Calculated properties

| Compound | Space group | System | Functional | Remark | Result |
|---|---|---|---|---|---|
| La4Ir3Ge | Pmm2 | - | vdW-DF-C09 | - | average DOS within approximately ±0.2 eV of the Fermi level 0.603 states/eV per atom |
| Sr6Pt2Au | P-31m, #162 | under biaxial strain of +1.2% in the (0001) plane | PBEsol | doubtful: the k-mesh, or the interpolation on it, may be too coarse | average DOS within approximately ±0.2 eV of the Fermi level 0.520 states/eV per atom |
| Cd3PbSe4 | Pm-3m | on the lattice of Cd3PbS4 | r2SCAN | - | average DOS within approximately ±0.2 eV of the Fermi level 0.120 states/eV per atom; arithmetic mean of the Voigt and Reuss shear moduli 37.33 GPa; VRH-averaged elastic modulus E 100.2 GPa; elastic tensor component C11 198.4 GPa; elastic tensor component C12 59.02 GPa; elastic tensor component C44 23.92 GPa |
| V2Al | I4/mcm, #140 | - | LDA | - | average DOS within approximately ±0.2 eV of the Fermi level 1.146 states/eV per atom; maximum site-projected spin moment 0.000 μB |
| Pd3AgCu2Au2 | R3m, #160 | - | r2SCAN | - | average DOS within approximately ±0.2 eV of the Fermi level 0.334 states/eV per atom |
| IrHgS4 | P2/m, #10 | - | HSE06 | - | average DOS within approximately ±0.2 eV of the Fermi level 0.405 states/eV per atom |
| FeCu3 | I4/mmm, #139 | - | PBEsol | - | average DOS within approximately ±0.2 eV of the Fermi level 0.680 states/eV per atom; average band velocity magnitude at E_F 3.379 10⁵ m/s; electron spin polarization in an energy window around E_F -59.07 %; arithmetic mean of the Voigt and Reuss shear moduli 64.73 GPa; VRH-averaged elastic modulus E 172.4 GPa; elastic tensor component C11 224.7 GPa |
| Ca2Fe2Ga2C | C2/m | - | PBEsol | - | average DOS within approximately ±0.2 eV of the Fermi level 0.744 states/eV per atom; electron spin polarization in an energy window around E_F -10.31 %; maximum site-projected spin moment 0.309 μB |
| MoAl2 | I4/mmm, #139 | - | HSE06 | - | average DOS within approximately ±0.2 eV of the Fermi level 0.644 states/eV per atom; average band velocity magnitude at E_F 3.703 10⁵ m/s |
| WMn2 | Fd-3m, #227 | - | r2SCAN | - | average DOS within approximately ±0.2 eV of the Fermi level 1.119 states/eV per atom |
| Cu | Fm-3m, #225 | - | HSE06 | - | average DOS within approximately ±0.2 eV of the Fermi level 0.223 states/eV per atom; average band velocity magnitude at E_F 14.84 10⁵ m/s |
| Pd4Co3Sn2 | C2/m, #12 | - | TASK | - | average DOS within approximately ±0.2 eV of the Fermi level 0.645 states/eV per atom; electron spin polarization in an energy window around E_F -60.78 %; maximum site-projected spin moment 2.028 μB |